Simulation summary

formula, system, method, remark, result
V_O–2F complex near the interface of a-SiO2 on a-InGaZnO4, distance from interface 1 into the amorphous SiO2: 5.6 Å, HSE06, one site in one model; this method missed its lab check, "isotropic hyperfine coupling constant A_iso of the 17O nucleus with the most spin density, charge state +1 -42.9 MHz"
"Al substituting for In, with H added, near the a-HfO2/a-In3GaZn2O8 interface", distance from interface 1 into the amorphous In3GaZn2O8: 1.5 Å, HSE06, one site in one model; this method missed its lab check, "isotropic hyperfine coupling constant A_iso of the 17O nucleus with the most spin density, charge state 0 -101.7 MHz"
O interstitial near the amorphous Al2O3/amorphous InGaZnO4 interface, "5.3 Å into the amorphous InGaZnO4 from interface 2, bonded to 1 Ga + 1 O + 1 Zn at charge +2, bonded to 1 Ga + 2 In at charge -2", HSE06, one site in one model; this method missed its lab check, "isotropic hyperfine coupling constant A_iso of the 17O nucleus with the most spin density, charge state +1 -42.5 MHz"
V_O–2F complex near the interface of a-Al2O3 on a-InGaZn4O7, distance from interface 1 into the amorphous Al2O3: 1.9 Å, HSE06, one site in one model; this method missed its lab check, "isotropic hyperfine coupling constant A_iso of the 17O nucleus with the most spin density, charge state +1 -49.0 MHz"